At the mBEEF level, the neutral point defect V_Au in full-Heusler ScAu2Al (32-atom supercell) shows a density of states within about 0.4 eV of the Fermi level of 0.426 states/eV per atom. According to r2SCAN+rVV10+SOC, the point defect Mg_Ti (next to 4 Al and 8 Co) in Ti2NbCo6Al3 [Pmm2, no. 25] (site fraction 1/8) has a density of states within about 0.4 eV of the Fermi level of 0.637 states/eV per atom. According to HISS, Fe3SnC [Pm-3m, no. 221] has a density of states within about 0.4 eV of the Fermi level of 0.019 states/eV per atom. At the MS1 level, the neutral point defect V_K (site 1 of 2) in K3TiNb2O9 [P-3m1, no. 164] (30-atom supercell) shows a density of states within about 0.4 eV of the Fermi level of 0.451 states/eV per atom. According to r2SCAN+D3(BJ), the point defect Cl_Se (site 2 of 4) in TiHf2TaSe8 [P2/m, no. 10] (site fraction 1/16) (remark: doubtful: a reported test of magnetic order or of stability may not show what is said of it) has a density of states within about 0.4 eV of the Fermi level of 0.282 states/eV per atom. At the GGA-PBEsol level, Sn substituting for Sb in Hf4AlC2Sb [P-6m2] (1 in 4) shows a density of states within about 0.4 eV of the Fermi level of 0.356 states/eV per atom. At the SOGGA11 level, the point defect Se_O (site 4 of 8) in HfNb2TiO8 [Pm, no. 6] (site fraction 1/16) shows a density of states within about 0.4 eV of the Fermi level of 0.173 states/eV per atom. At the HSE level, Pd5CdP [P4/mmm, no. 123] shows a density of states within about 0.4 eV of the Fermi level of 0.257 states/eV per atom. At the WC level, S substituting for Te in PdTeI [P42/mmc] (1 in 8) (remark: doubtful) shows a density of states within about 0.4 eV of the Fermi level of 0.464 states/eV per atom. According to r²SCAN, WTiMo2S8 [Imm2, no. 44] has a density of states within about 0.4 eV of the Fermi level of 0.251 states/eV per atom. According to r²SCAN, the neutral point defect Zr_Co in ZrNbCo4 [F-43m, no. 216] (24-atom supercell) has a density of states within about 0.4 eV of the Fermi level of 1.079 states/eV per atom, a spin polarisation near the Fermi level of 2.35 %, a net spin moment of the cell of 19.47 μB and a largest spin moment on one atom of 1.508 μB. At the MS-PBEl level, the point defect Li_Ag in Zr2AgSe4 [I41/amd, no. 141] (site fraction 1/4) shows a density of states within about 0.4 eV of the Fermi level of 0.436 states/eV per atom.